First-principles data

At the PBEsol level, Ti4N5 (I4/m) shows a magnetic moment of 0.00 μB/atom.

At the r2SCAN level, Hf3Ta2Ge3C (P63/mcm) shows a magnetic moment of 0.00 μB/atom.